Crystal, Symmetry, Functional, Remark, Formation energy from the elements [eV atom⁻¹]
MgPdGa, #189, HSE06, doubtful: it includes the strain energy of another functional's geometry, -0.68
HfSn7B4N4, Cm, PBEsol, -, 0.16
Be2Ag4SiGeTe8, #38, BEEF-vdW, -, -0.07
NbW4, #12, HSE06, doubtful: it includes the strain energy of another functional's geometry, -0.05